Computed values

Crystal  Space group  Functional  Result
CuCaSi2  P63/mmc  r²SCAN  ρ_calc 3.623 g/cm3; nearest-neighbor distance averaged over all atoms 2.538 Å; cell parameter a 3.900 Å; length of lattice vector c 11.12 Å; average nearest-neighbor distance at the 6-coordinate Cu site 2.375 Å
BiMn2S  R-3m  r²SCAN  ρ_calc 7.004 g/cm3; nearest-neighbor distance averaged over all atoms 2.685 Å; cell parameter a 3.776 Å; length of lattice vector c 20.22 Å; average nearest-neighbor distance at the 3-coordinate Mn site 2.607 Å
HgCd2S2Se  P1  rVV10  ρ_calc 6.476 g/cm3; nearest-neighbor distance averaged over all atoms 2.524 Å; cell parameter a 4.119 Å; unit-cell parameter b 7.257 Å; length of lattice vector c 10.50 Å; mean nearest-neighbour (NN) distance of mercury for a coordination number of 2 2.499 Å
InNiYSi2  I-4m2  r²SCAN  ρ_calc 6.028 g/cm3; nearest-neighbor distance averaged over all atoms 2.556 Å; cell parameter a 4.005 Å; length of lattice vector c 10.94 Å; average nearest-neighbor distance at the 4-coordinate In site 2.551 Å